DFT results

Formula; Case; Method; Remark; Binding energy E_b of the ruthenium 3d5/2 level with respect to the Fermi energy after calibration to one experimental line [eV]; Binding energy offset of the ruthenium 3d5/2 photoemission peak from the substrate's own peak [eV]
bare Ru(0001); "surface Ru atom (bonded to 9 Ru, and to C of the adsorbate; level with the adsorbate-free surface's top heavy atom; one of 3 alike) beside intact adsorbed benzene, coverage 0.99 per nm²"; RPBE ΔSCF on r²SCAN+rVV10 geometries; its lab check passed, but had no case like this; 279.75; -0.24